Calculated properties

The band of the antisymmetric deformation of SiH3 bonded to Si (2 modes per cell) at the reacting site after the step SiH4(g) → SiH3* + H* (at the two atoms of one dimer (bare Si and bare Si)) on clean Si0.25Ge0.75(001)-2×1 (2.5 nm² cell) was studied in DFT (PBEsol) (remark: not checked against measurements; the product may have lower forms; rough, from few k-points), where its infrared intensity (per cell, summed over both in-plane directions) equals 110 km/mol.

Within DFT (PBEsol), the band of the Mo-O stretch of O bonded to Al and Mo (mixed with the bend of OH bonded to Mo; one mode per cell) at the reacting site after the step O-MoF5* + H2O → O-MoF4(OH)* + HF (earlier: MoF6 binds at O-H and loses F as HF) on hydroxylated α-Al2O3(0001), with 15.3 bridging OH per nm² (1.4 nm² cell) (remark: not checked against measurements; the product may have lower forms; rough, from few k-points) is found to have an infrared intensity (per cell, summed over both in-plane directions) of 39 km/mol.

The band of the antisymmetric deformation of SnH3 bonded to Si (2 modes per cell) at the reacting site after the step SnH4(g) → SnH3* + H* (at an adatom and the nearest rest atom (bare Si and bare Si)) on clean Si(111)-2×2 with adatoms (1.5 nm² cell) was studied in DFT (PBEsol) (remark: not checked against measurements; the product may have lower forms; rough, from few k-points), where its infrared intensity (per cell, summed over both in-plane directions) equals 140 km/mol.

Within rev-vdW-DF2, the band of the Si-O stretch of O bonded to Hf and Si (mixed with the Hf-O stretch of O bonded to Hf and Si; one mode per cell) at the reacting site before the step Hf-O-H* + SiH3(NiPr2) → Hf-O-SiH3* + HNiPr2 (earlier: HfCl4 binds at O-H and loses Cl as HCl, then H2O replaces the grafted group's Cl with OH, releasing HCl (three times)) on α-cristobalite SiO2(101) with 4.9 single silanols per nm² (1.6 nm² cell) (remark: not checked against measurements) is found to have an infrared intensity (per cell, field normal to the surface) of 350 km/mol.

Within rev-vdW-DF2, the band of the antisymmetric Si-N stretch of NH bonded to two Si (one mode per cell) at the reacting site after the step N-H* + SiMe3Cl → N-SiMe3* + HCl on β-Si3N4(0001) with 6.0 NH2/nm² and 6.0 NH/nm² (1.5 nm² cell) (remark: not checked against measurements; the product may have lower forms) is found to have an infrared intensity (per cell, field normal to the surface) of 120 km/mol.

Within DFT (PBEsol), the band of the O-H stretch of OH bonded to two Hf (one mode per cell) at the reacting site after the step O-H* + SiMe3(NMe2) → O-SiMe3* + HNMe2 on hydroxylated monoclinic HfO2(-111), with 2.3 terminal OH and 2.3 bridging OH per nm² (1.3 nm² cell) (remark: not checked against measurements; the product may have lower forms; rough, from few k-points) is found to have an infrared intensity (per cell, summed over both in-plane directions) of 21 km/mol.

The band of the Al-N stretch of NH2 bonded to Al (mixed with the motion of the slab's own bonds; 2 modes per cell) at the reacting site before the step N-H* + Hf(NEtMe)4 → N-Hf(NEtMe)3* + HNEtMe on NH2/H-terminated AlN(10-10) (one NH2 on each surface Al, one H on each surface N) (0.9 nm² cell) was studied in DFT (PBEsol) (remark: not checked against measurements; rough, from few k-points), where its infrared intensity (per cell, summed over both in-plane directions) equals 19 km/mol.

Within DFT (PBEsol), the band of the torsion of OH2 bonded to Ga (the 2nd highest in wavenumber of 3 such; one mode per cell) on GaN(0001), with OH on three in four of the top Ga atoms and H2O on the rest (1.0 nm² cell) (remark: not checked against measurements; the slab has an unscreened polarization field; rough, from few k-points) is found to have an infrared intensity (per cell, summed over both in-plane directions) of 180 km/mol.

Within DFT (PBEsol), the band of the bend of GeH bonded to Ge and two Si (4 modes per cell) on Si0.5Ge0.5(100), with OH on each dimer's Si and H on its Ge, on alternate sides of the row (1.2 nm² cell) (remark: not checked against measurements; one random arrangement of the alloy) is found to have an infrared intensity (per cell, field normal to the surface) of 3.0 km/mol.